| Crystal | Symmetry | System | Theory | Remark | Result |
|---|---|---|---|---|---|
| tantalum disilicide | P6_222, no. 180 | oxygen at an interstitial site, alternative low-energy configuration, O coordinated to 2 Si and 2 Ta, 1.40 Å from the closest Si site of the defect-free lattice | DFT-r2SCAN | - | vibrational energy ħω of O in the fixed host (lowest of three modes) 54 meV; vibrational energy ħω of O in the fixed host (middle of three modes) 73 meV; vibrational energy ħω of O in the fixed host (highest of three modes) 79 meV |
| gaseous Al(Me-amd)(C2H5)2 | - | 10 Pa in 100 Pa of N2, Me-amd: N,N'-dimethylacetamidinate | unimolecular rate theory on r2SCAN-D4//PBE0-D3(BJ) | the same calculation in ωB97M-V missed its lab check on main-group rates | log10 of the total one-step unimolecular decomposition rate in s⁻¹ (400 °C) -1.4 |
| 3C-silicon carbide | F-43m, no. 216 | diffusion of interstitial zirconium, path: the lowest for long-range travel, charge +2 | DFT-PBEsol | a change of spin could lower the barrier; a rival form or path lies close; not checked against measurements | migration volume (positive if pressure raises the barrier) 2.2 Å³; slope of the migration barrier with tensile biaxial strain in the (001) plane (minimum over orientations) -45 meV/%; slope of the migration barrier with tensile biaxial strain in the (001) plane (maximum over orientations) -32 meV/%; slope of the migration barrier with tensile strain under uniaxial stress along [110] (minimum over orientations) -79 meV/%; slope of the migration barrier with tensile strain under uniaxial stress along [110] (maximum over orientations) 43 meV/% |
| 0.25 ML O(fcc)/Ir(111)-(2×2) | - | Br atom (in Br3Ti; bonded to Ti) of reacted TiBr4 (split into Br3Ti (on Ir and O) and Br (on Ir)), coverage = 0.98/nm2 | r2SCAN ΔSCF on r2SCAN+rVV10 geometries | its lab check passed, but had no case like this; other products may be lower | core-level Br 3d5/2 binding energy (from the Fermi level, calibrated to one measured line) 67.93 eV |
| RhSi | Pnma | Ga migration by the vacancy mechanism, on Si's site, paired with a vacancy of Si, axes b < a < c, rich limits set by the pure elements or spontaneous vacancies, ignoring other compounds | DFT-r2SCAN | this method missed its lab check; diffusion in real samples may be far faster | activation energy of diffusion with equilibrium vacancies (Rh-rich) 2.18 eV; activation energy of diffusion with equilibrium vacancies (Si-rich) 3.87 eV |
| zirconium trialuminide | I4/mmm, no. 139 | substrate-free layer, 2.8 nm thick, parallel to the (001) plane, D0_23, 19 layers, both faces aluminum-terminated, cutting plane 2.14 Å above the next aluminum/zirconium layer | DFT-r2SCAN | this method missed its lab check on elements' work functions | work function 4.18 eV |
| vacuum-separated ZrO2 (-111) slab containing 6 cation layers and constructed from the monoclinic structure (space group P21/c) | - | bare surfaces, 1 Sn at Zr sites per 44 Å² cell, dopants in the central layers, away from both surfaces | r2SCAN+rVV10 | not checked against measurements | mean effective coordination number of Sn 6.6; mean bond length of Sn 2.118 Å; mean Bader charge of Sn 2.58 e; mean change in the bond vectors far from the dopants 0.01 Å |
| Al1 Mo3 | Pm-3n, no. 223 | vacancy-assisted copper migration, Mo-site substitutional–vacancy pair, vacancy also on the Mo site | PBEsol on r2SCAN geometries | not checked against measurements; an upper bound; activation energies built on it missed their lab check | migration barrier (along [010]) 3.16 eV; upper bound on the migration barrier (in all three dimensions) 3.33 eV; top of the highest hop in which the guest moves (above the lowest guest-vacancy pair) 1.80 eV |
| cobalt monosilicide | P2_13, no. 198 | S bound to the Si vacancy, S with 7 Co and 6 Si neighbors | DFT-r2SCAN | rough, from a coarse k-mesh | relaxation volume 1.0 Å³ |
| dissociation of adsorbed Rh(CH2CHCH2)(CO)2 into Rh(CH2CHCH)(CO)2* and H* on the Al/Rh-terminated (110) surface of RhAl at a H precoverage of 7.9 nm⁻² | - | periodic surface cell of 1.01 square nanometres | harmonic transition-state theory on r2SCAN+rVV10//rev-vdW-DF2 | the same calculation in rev-vdW-DF2 missed its lab check on clean surfaces' barriers; may be too fast, as any rise to the separated fragments isn't counted | log10 of the forward rate constant in s⁻¹ (200 °C) -4.4; log10 of the forward rate constant in s⁻¹ (300 °C) -1.3; log10 of the forward rate constant in s⁻¹ (400 °C) 0.9; log10 of the reaction probability per collision from the gas (300 °C, if the layer doesn't block it) 0.0 |
| HfZrO4 | Pc | La on Hf's site, net spin 2 μB at charge +1 and 1 μB at charge 0 | HISS | the same atoms are lower as another defect; the host also self-traps holes; from an extrapolated curve; such barriers missed their lab check, and real ones can be far lower | classical capture barrier from the configuration-coordinate curves (hole capture at charge 0) 0.01 eV; Marcus capture barrier (hole capture at charge 0) 0.02 eV |
| aqueous oxidation of the Si-As bond of SiH2(OH)-AsH2 (a cluster model of arsenic-doped silicon) by H2SO5 | - | microsolvated by 3 additional waters, 1 M etchant with its components preassociated, oxidation via a stepwise route | PBE0-D3(BJ)/SMD//B3LYP-D4 | this method missed its lab check; B3LYP-D4 and ωB97M-V disagree, so the saddle may be misplaced | Gibbs energy barrier at 25 °C (largest rise from the reactants or any minimum reached first) 63.3 kJ/mol; log10 of the Eyring rate per bond in s⁻¹ (25 °C, 1 mol/L of preassociated etchant) 1.7 |
| Os | P63/mmc | Fe migration by the vacancy mechanism, on Os's site, paired with a vacancy of Os | DFT-r2SCAN | - | Bader charge of Fe (in the lowest state) 0.59 e; magnetic moment of Fe (in the lowest state) 2.67 μB; relaxation volume (in the lowest state) -5.6 Å³; shortest Fe-Os distance (in the lowest state) 2.64 Å |
| molybdenum monocarbide | P-6m2, no. 187 | magnesium-on-molybdenum substitution, chemical-potential range limited by precipitation of the pure elements or by vacancies forming spontaneously, without other compounds as competing phases | DFT-r2SCAN | not checked against measurements | solution energy (Mo-rich, Mg from bulk Mg) 3.52 eV; solution energy (C-rich, Mg from bulk Mg) 3.09 eV |
| monoclinic (P21/c) ZrO2 with Tm on 6.25% of the cation sites and compensating vacancies on 1.56% of the O sites | - | stress-free, one quasi-random Zr30Tm2O63 cell | DFT-PBEsol | - | mean static permittivity (at fixed strain) 20.3; lowest principal static permittivity (at fixed strain) 16.8; middle principal static permittivity (at fixed strain) 21.2; highest principal static permittivity (at fixed strain) 22.8 |
| C-type yttria | - | germanium–nitrogen defect pair (Ge_{Y}–N_{O}), charge -1, spin 1/2, on the Y site with 6 O at a mean 2.28 Å, about C1 symmetry, nucleus: O with 3 Y at 2.13 to 2.22 Å, 2.98 Å from the atom with the most spin | r2SCAN on HSE06 geometries | this charge is never the stable one | quadrupole coupling eQVzz/h of ¹⁷O -1.63 MHz; net spin on the atom (in its Voronoi cell) 0.062 electrons |
| CHOH(a) → CH(a) + OH(a) at the ScSi(010) surface | - | - | non-spin-polarized r2SCAN+rVV10//rev-vdW-DF2 in VASP | the same calculation in rev-vdW-DF2 missed its lab check; these minima needn't be the lowest | forward barrier from the local minimum just before the transition state 0.125 eV; reverse barrier from the local minimum just after the transition state 2.134 eV |
| normal spinel magnesium aluminum oxide | - | cadmium-on-magnesium substitution, under the most favourable growth conditions for the dopant, Δμ_Cd = 0 eV and Δμ_Mg = -3.73 eV relative to the elemental phases | r2SCAN with HSE06 band edges | not checked against measurements | formation energy with Fermi level at valence band top (charge 0) 0.37 eV; formation energy with Fermi level at valence band top (charge -1) 7.88 eV; formation energy with Fermi level in mid gap 0.37 eV |
| Mg interstitial in a-Zn2SiO4 | - | charge: +2, configurational average over supercells | DFT-r2SCAN | not checked against measurements; a learned potential made the glass | barrier to migrate 10 Å from its lowest site 2.00 eV |
| borophosphosilicate glass with three B and two P to 14 Si (modelled as Si28B6P4O75) | - | reaction Si-O + HCl → Si-Cl + H-O of one molecule with one Si-O bond, at one 1.6 Å bond picked for a low product, with the attacked Si bonded to 4 O, and the leaving O to 1 B and 1 Si at an angle of 140° to the bond | r2SCAN+rVV10 | this method missed its lab check on reaction energies; the glass is a bond-switching model | free energy of reaction (each gas at 1 bar, 25 °C) 0.30 eV; free energy of reaction (each gas at 1 bar, 400 °C) 0.89 eV; free energy of reaction (each gas at 1 bar, 900 °C) 1.66 eV |
| bare WC(0001), ending in W | - | ordered monolayer of the carboxylic acid C13H26O2 (R-COOH → RCOO* + ½ H2, R = dodecyl), 5.47 molecules/nm², 2 per cell | optB88-vdW on rev-vdW-DF2 geometries | not checked against measurements; noisy by about 0.05 eV | work function of the uncoated surface 5.08 eV |
| pristine TiN(100) surface | - | reaction SiH3* → SiH2* + H* (further dissociation; following SiH3(NiPr2) → SiH3* + NiPr2*; the grafted Si is bonded to no atom of the surface), 1.16 nm² simulation cell | rev-vdW-DF2//r2SCAN+rVV10 | not checked against measurements | reaction energy 0.46 eV |
| Al1 Cu1 | C2/m, no. 12 | nitrogen–vacancy defect pair (N_{i}–V_{Al}), vacant Al 4i site, closest neighbor Cu (2.43 Å), cell angle β = 125° | r2SCAN + defect scattering theory | not checked against measurements; less reliable, as a host atom has left its site; probably only metastable against splitting into two defects | residual resistivity in the dilute limit (averaged over directions) 24.7 μΩ cm per at.%; residual resistivity in the dilute limit (along a) 30.4 μΩ cm per at.%; residual resistivity in the dilute limit (along b) 19.4 μΩ cm per at.%; residual resistivity in the dilute limit (along c) 22.3 μΩ cm per at.% |
| niobium disilicide | P6_222, no. 180 | B bound to the Si vacancy | r2SCAN+rVV10 on rescaled r2SCAN geometries | not checked against measurements | log10 of the vacancies per host atom needed to trap half of the B (100 °C) -26.3; log10 of the vacancies per host atom needed to trap half of the B (400 °C) -15.2; log10 of the vacancies per host atom needed to trap half of the B (800 °C) -10.1 |
| H2* → 2 H* on MeCp-precovered Rh(111) (2.5 MeCp nm⁻²) | - | periodic surface cell of 1.57 square nanometres | optB88-vdW//rev-vdW-DF2 | the same calculation in rev-vdW-DF2 missed its lab check on clean surfaces' barriers; an adsorbed state may be short-lived; only a state on top of the layer, and a chemisorbed one may have been missed; it may split as it lands; no saddle, as the path falls straight to the products | energy of the proposed path's top above the adsorbed reactant 0.17 eV |
| Al1 Ir1 | Pm-3m, no. 221 | randomly distributed substitutional Si on Al sites, Al-site fraction 24%, overall site fraction 11.8/100 | DFT-PBEsol | a cell changed shape, which a film might not allow | density of states at the Fermi level 0.23 states/(eV atom) |
| gas-phase Mo(CH2CHCHCH2)2 + HI → MoH(CH2CHCHCH2)2I oxidative addition transition state | - | on the triplet potential energy surface | ωB97X-D3(BJ) | - | I-H distance (breaking bond) 1.62 Å; I-H Mayer bond order (breaking bond) 0.90; Mo-I distance (forming bond) 2.93 Å; Mo-I Mayer bond order (forming bond) 0.45; Mo-H distance (forming bond) 2.74 Å; Mo-H Mayer bond order (forming bond) 0.05 |
| clean monoclinic ZrO2(001) | - | ordered monolayer of the thiol C4H10S (R-SH → RS* + H*, R = butyl, H* on a surface anion), 3.73 molecules/nm², 1 per cell | r2SCAN+rVV10 on rev-vdW-DF2 geometries | this kind of calculation missed its lab check; such changes were mostly too negative; the surface may rebuild to a lower form | change in work function on coating (the step in the vacuum level, with no band bending) -0.38 eV |
| zinc blende ZnSe | - | vacancy on the zinc sublattice, ground-state configuration in each charge state | DFT-HSE06 | not checked against measurements | transition level above the valence band top at a hydrostatic volume change of -1.5% (0/-1) 0.627 eV |
| α-cristobalite SiO2(101) with a single-silanol density of 4.9 nm⁻² | - | band of the umbrella of CH3 bonded to Ga (2 modes per cell) at the reacting site after the step O-SiMe3* + GaMe3 → O-GaMe2* + SiMe4 (earlier: SiMe3(NMe2) binds at O-H and loses NMe2 as HNMe2), slab model with a cell area of 1.6 nm² | DFT-PBEsol | not checked against measurements; the product may have lower forms | infrared intensity (per cell, field normal to the surface) 4.9 km/mol |
| amorphous Ga2O3 | - | O atom (neighbours Ga at 1.89 Å (which has 4 O), Ga at 1.93 Å (4 O), Ga at 1.98 Å (4 O); 2.02 Å from the defect) at an O vacancy (charge +2; the missing O was bonded to 3 Ga; nearest metals Ga at 2.3 Å, Ga at 2.3 Å, Ga at 2.5 Å, Ga at 3.1 Å and Ga at 3.1 Å) | LAK with a full core hole on r2SCAN geometries | such values missed their lab check; a learned potential made the glass | shift of the onset of the O K-edge absorption (relative to the same atom without the defect) 0.43 eV; shift of the centroid of the O K-edge absorption (relative to the same atom without the defect) -0.48 eV |
| outward diffusion of S at the Al-terminated γ-TiAl(110) surface | - | indices of the four-atom cell, 1.5 S atoms/nm², from its most stable site up to 2.15 Å deep to that on the surface | BEEF-vdW on rescaled rev-vdW-DF2 geometries | not checked against measurements; metastable, as a structure with a displaced host atom lies lower; the saddle leads to a state with a displaced host atom | overall barrier (without zero-point energy) 0.68 eV |